Within r2SCAN+U, rhombohedral SnMn2CeO6 (space group R3, #146) is found to have an unsigned on-site spin magnetic moment (Mn, w/ SOC) of 4.14 Bohr magnetons. monoclinic Ce2LaRb3S6 (space group C2/m, #12) was studied in r2SCAN+rVV10, where its energy separation to the next valence band of the same spin equals 0.00 eV and its energy separation between the spin-up and spin-down valence-band maxima equals 2.07 eV.